With DFT (PBEsol), we obtain for Ta2Nb3Te4 (space group Cm) a transverse acoustic velocity vT in polycrystalline form of 2.129 km s⁻¹ and a Debye temperature ΘD from the average sound velocity of 256.2 K. With HSE06 hybrid DFT, we obtain for Br4 Cs3 F4 Rb1 (space group Amm2) a mean nearest-neighbour (NN) distance of cesium for a coordination number of 5 of 3.031 Å. With r²SCAN+rVV10, we obtain for a neutral missing Mn atom (V_Mn) (site 1 of 2) in Mn3 Rb2 Se4 (space group Ibam) (36-atom cell, from the pure elements) (remark: not the ground state; doubtful: it includes the strain energy of another functional's geometry) an energy of formation of 2.50 eV. With r2SCAN meta-GGA, we obtain for Fe4 S4 Se3 Te1 (space group Cm) a volume of 15.7 Å³ per atom. Calculations on the (110) surface of MgCo5Ga4 (space group P4/mmm) (8.1 Å film) with DFT (PBEsol) yield a mean density of states in a window of roughly ±0.2 eV centred on EF of 1.062 states/eV per atom, a spin polarisation in the vicinity of the Fermi level of -49.15 % and a max. atomic spin moment ms of 0.785 μB. Calculations on Se on the O site (Se_O) (site 2 of 3) in barium metasilicate (BaSiO3) (space group P212121) (1 in 24) with DFT (PBEsol) yield a substitution energy of 3.65 eV. Calculations on Ba1 S1 Se1 Zn1 (space group P2/m) with DFT (PBEsol) yield a B0 of 28 GPa. With r2SCAN meta-GGA, we obtain for H1 Lu1 O1 Se1 (space group P21/m) a volume of 15.9 Å³ per atom. With DFT-LDA, we obtain for Au5 Ge1 In1 (space group P4/mmm) a mean density of states in a window of roughly ±0.4 eV centred on EF of 0.318 states/eV per atom. Calculations on Ta on the Hf site (Ta_Hf) in Ga9 Hf2 Mg1 (space group P4/mmm) (1 in 8) with DFT (PBEsol) yield a mean density of states in a window of roughly ±0.4 eV centred on EF of 0.390 states/eV per atom. Calculations on the Ca1 Co1 Ge2 Mn1 (100) surface (space group I-4m2) (5.9 Å film) with DFT (PBEsol) yield a surface energy γ of 1.61 J m-2. With r2SCAN meta-GGA, we obtain for the N2 Sc1 Zr1 (110) surface (space group P4/mmm) (6.8 Å film) a mean NN distance of 2.220 Å, a separation of the film's two opposite outermost atomic planes of 4.598 Å and a shortest interatomic distance of 2.155 Å.